DFT results

Formula & System & Method & Remark & Stable charge state q at E$_F$ = E$_V$ (amorphous InGaZnO$_4$) [e] & Most stable charge state when E$_F$ lies at the CBM of a-InGaZnO$_4$ [e] \\
\hline
Ga vacancy near the interface of amorphous SiO2 on amorphous InGaZnO4 (model 2) & at a depth of 2.4 Å in amorphous InGaZnO$_4$ from interface 1 & r²SCAN & one site in one model; shallow levels aren't counted; the defect moves or rebonds away from this site; includes a wider rearrangement of the stack & 1 & -3 \\
V_O–H complex near the a-Al$_2$O$_3$/a-InGaZnO$_4$ interface & at a depth of 6.6 Å in amorphous InGaZnO$_4$ from interface 2 & HSE06 & one site in one model; shallow levels aren't counted; the passivant doesn't stay bonded at the defect; includes a wider rearrangement of the stack & 3 & 1 \\